Computed values

triclinic C10H8ClN3O2 [P-1, triclinic] by r²SCAN+rVV10 → mean Bader charge on carbon atoms 0.33 e, mean Bader charge on hydrogen atoms 0.13 e, mean Bader charge on oxygen atoms -1.02 e, mean Bader charge on nitrogen atoms -0.69 e, mean Bader charge on chlorine atoms -0.25 e
BaAg4Zn4 [I4/m] by r²SCAN → absorptive part of the interband relative permittivity at 0.5 eV 84, absorptive part of the interband relative permittivity at 0.75 eV 73, absorptive part of the interband relative permittivity at 1 eV 41, absorptive part of the interband relative permittivity at 1.25 eV 29, absorptive part of the interband relative permittivity at 1.5 eV 23, absorptive part of the interband relative permittivity at 2 eV 12